Simulation summary

Compound & System & Theory & Remark & a_iso(⁹¹Zr) [MHz] \\
\hline
monoclinic zirconia & complex formed by zirconium-site strontium and oxygen-site fluorine, charge 0, spin 1/2, on the O site with 3 Zr at a mean 2.09 Å, about C1 symmetry, nucleus: Zr with 7 O at 2.04 to 2.31 Å, 3.94 Å from the atom with the most spin & r2SCAN on HSE06 geometries & this charge is never the stable one; the isotropic part is numerically unsure by about 3 MHz; the isotropic part lacks core polarization; in a test radical the isotropic part was over 25% off the all-electron value & -7.33 \\